Computed values

Task: estimate the r2SCAN result for monoclinic Li2ZnGeO4 (Pc).
Answer: calculated band gap 3.85 eV

Task: estimate the HSE06 result for rhombohedral MgSn(BO3)2 (R-3).
Answer: calculated band gap 5.84 eV